{"formula": "a 4-atom Fe cluster on bare RuAl(110)", "case": "lowest flat-lying form", "xc": "PBEsol", "d_min(Fe-Fe) in the cluster [Å]": 2.33, "shortest distance to a surface Ru atom [Å]": 2.38, "total Bader charge of the cluster [e]": -0.11, "Σm_Hirshfeld over the cluster atoms (spin only) [Bohr magnetons]": 11.6, "E_adh (vs. isolated cluster at its as-adsorbed geometry, positive if bound) [eV]": 10.47}
{"formula": "6-atom Fe cluster on CH₃-terminated Si(111), with one CH₃ per top-layer Si atom", "case": "most stable of the structures adsorbed flat", "xc": "r2SCAN+rVV10", "remark": "may include a change of the surface itself; an atom lies within the surface; the lowest form lies wholly beneath the top layer; the flat form may be barely stable, or a saddle; its magnetic state differs between methods; the flat form isn't level", "d_min(Fe-Fe) in the cluster [Å]": 2.39, "shortest distance to a surface Si atom [Å]": 2.25, "Σm_Hirshfeld over the cluster atoms (spin only) [Bohr magnetons]": 10.9, "E_adh (vs. isolated cluster at its as-adsorbed geometry, positive if bound) [eV]": 13.64}